Computed values

Crystal, Space group, Case, Theory, Remark, Energy relative to the P63mc order [meV/atom]
TaTiPtAl3, P-3m1, "ordered, space group P-3m1, 62% unlike pairs", vdW-DF3-opt1, doubtful: it includes the strain energy of another functional's geometry, -6.228